Calculated properties

Crystal, Space group, Case, Method, Remark, Result
cubic WN2 (tungsten dinitride), "Fd-3m, #227", "Mo_W, 1 in 8", PET-OMat-S (machine-learned potential), -, substitution energy 0.39 eV
CsUAgSe3, Cmcm, -, r2SCAN meta-GGA, -, N(E) within ~0.4 eV of EF 0.283 states/eV per atom; spin polarization near the Fermi level 99.98 %; largest local magnetic moment (spin contribution) 2.108 μ_B
tetragonal Pt4GaSi, "P4/mmm, #123", "neutral Si_Pt, 24-atom cell, from the pure elements", GGA-PBEsol, -, energy of formation 2.02 eV
AlB2-type magnesium diboride, -, "Na_Mg, 1 in 8", r2SCAN meta-GGA, -, a-axis length 3.071 angstrom; c-axis lattice parameter 3.566 angstrom; ⟨d⟩ from the doped site to its 12 NNs 2.547 angstrom; relative change in volume per atom 1.805 %
monoclinic BaAs3, "C2/m, #12", -, GAM, doubtful: it includes the strain energy of another functional's geometry, formation energy per atom -0.43 eV/atom
AgAl, -, "film with its surfaces parallel to the (100) planes, about 9 Å thick ({110} on the underlying cubic axes), with In for the outermost Al", GGA-PBEsol, -, workfunction 4.16 eV
hexagonal La2AgSi3, "P-6m2, #187", "(11-20) facet, 6.3 Å film", HSE06 hybrid DFT, -, N(E) within ~0.2 eV of EF 0.504 states/eV per atom
rhombohedral BaZrO3 (BZO), "R-3c, #167", "(11-20) facet, 8.9 Å film", GGA-PBEsol, -, surface energy σ 1.24 J/m^2
orthorhombic Ba2PbF6, "Immm, #71", "(100) facet, 6.4 Å film", HSE06 hybrid DFT, -, theoretical E_gap 6.04 eV
monoclinic YFe2O4, "C2/m, #12", "neutral V_O (next to 1 Fe), 28-atom cell", r2SCAN meta-GGA, doubtful: a label or description may not fit the structure that was computed, mean outward relaxation of the nearest neighbours around the defect 0.173 angstrom; greatest distance moved by any host atom 2.677 angstrom
Cr2Mn, -, "film with its surfaces parallel to the (0001) planes, about 12 Å thick ({111} on the underlying cubic axes), with W for the outermost Cr", GGA-PBEsol, -, theoretical E_gap 0.00 eV
monoclinic Pd3Ag2Al, "C2/m, #12", "neutral V_Ag (site 2 of 3), 36-atom cell", r2SCAN meta-GGA, -, N(E) within ~0.4 eV of EF 0.256 states/eV per atom